Calculated properties

Crystal, Symmetry, Case, observed, Theory, Remark, Calculated band-gap energy [eV]
Rh3GeBi2, Cmc21, -, -, HISS, -, 0.0
orthorhombic YGa₂AlN₄, "Pmm2, orthorhombic", -, -, HSE, -, 2.9
tetragonal RuPd₈, "I4/mmm, tetragonal", -, -, vdW-DF2, -, 0.0
(10-11) rhombohedral Ta₃In₂Se₆ surface, "R32, rhombohedral", 15.1 Å film, -, GGA-PBEsol, -, 0.0
SnGe2Se2Te, Cmc21, "(010) surface, 9.1 Å film", -, GGA-PBEsol, -, 0.5
orthorhombic Zr₂Al₃, "Fdd2, orthorhombic", -, -, r²SCAN+rVV10, -, 0.0
(311) cubic CaTl₃ surface, "Pm-3m, cubic", 4.3 Å film, "bulk CaTl3 (Pm-3m): band gap 0 eV (a metal, no gap)", HSE, -, 0.0
Mg3ZnW4N8, C2/m, -, -, evGW0@r²SCAN, -, 1.3
InGaAs2, -, "(110) film, about 8 Å thick", -, HISS+SOC, -, 1.8
(001) LiScSi₂O₆ clinopyroxene surface, "C2/c, monoclinic", 7.5 Å film, -, HSE, -, 4.2
MnAlTe4, P2/m, "sheet, 2 layers", -, HSE, -, 0.0
(110) orthorhombic In₂AlP₃ surface, "Cmc2₁, orthorhombic", 11.9 Å film, -, HSE, -, 2.4
Pd2Cu7, P-31m, "(11-20) surface, 6.8 Å film", -, GGA-PBEsol, -, 0.0
(001) orthorhombic ordered Rb₀.₅Li₀.₅Br surface, "Immm, orthorhombic", 7.7 Å film, -, GGA-PBEsol, -, 3.9
Os2B3, P63/mmc, "(10-10) surface, 5.1 Å film", -, HSE, -, 0.0
Ti2F3Br3, Amm2, -, -, r²SCANh, -, 1.4
(001) tetragonal Mg₄YPt₂ surface, "P4₂/mnm, tetragonal", 6.7 Å film, -, r²SCAN, -, 0.0
monoclinic Sc₂Ge₂Se₅, "Cm, monoclinic", -, -, GGA-PBEsol, -, 0.7
MgCd5Hg2Se8, Cm, -, -, HSE, -, 1.0
hexagonal Sc₃FeGa₃Sn₂, "P-62m, hexagonal", -, -, PBEsol+DMFT, -, 0.0
rhombohedral Rh₆Al₆Si₂Ge, "R-3, rhombohedral", -, -, HSE, -, 0.0
Sr2TiRuO6, P4/mmm, -, -, HSE12s, "doubtful: a missing or small moment may come from starting with too little spin, or none", 0.0
monoclinic Rb₂SnZn₂Te₄, "C2/m, monoclinic", -, -, GGA-PBEsol, -, 0.4
trigonal MgCd₂S₃, "P-3m1, trigonal", -, -, HSE, -, 1.9
monoclinic AgCdInS₃, "Cm, monoclinic", -, -, EV93, -, 0.8
monoclinic Au₃Ag₂Zn₂, "C2/m, monoclinic", -, -, HISS, -, 0.0
(010) monoclinic K₂PbSeTe surface, "P2₁/m, monoclinic", 9.0 Å film, -, GGA-PBEsol, -, 1.8
(110) half-Heusler VRuSb surface, "F-43m, cubic", 6.3 Å film, -, HSE, -, 0.2
(110) orthorhombic ScPtGaAl surface, "Cmc2₁, orthorhombic", 11.5 Å film, -, HISS, -, 0.0
(110) cubic Ba₂TbSbO₆ surface, "Fm-3m, cubic", 8.9 Å film, -, HSE, -, 2.2
(10-10) hexagonal MgLaCu₂ surface, "P6₃/mmc, hexagonal", 4.0 Å film, -, HSE, -, 0.0
(10-10) hexagonal FeCo₅ surface, "P-62m, hexagonal", 3.7 Å film, -, r²SCAN, -, 0.0